First-principles data

With DFT-LDA, we obtain for LaSbO$_4$ (Cmmm, orthorhombic) a bulk modulus of 159 GPa.